1. chalcopyrite AgInS2 (space group I-42d), (110) surface, 4.1 Å film: DFT (PBEsol) ionization potential 6.08 eV
2. 2H delafossite copper indium oxide, (11-20) surface, 8.3 Å slab: SevenNet-l3i5+D3(BJ) (machine-learned potential) surface energy σ 1.04 J/m^2
3. SiS2 (silicon disulfide), (110) film, approximately 10 Å thick, with Te on the outermost S sites: DFT-LDA calculated Eg (direct) 1.640 eV
4. L21 NbRu2Al, (110) surface, 4.3 Å slab: vdW-DF-cx density of states N(E) averaged over approximately EF ± 0.2 eV 0.797 states/eV per atom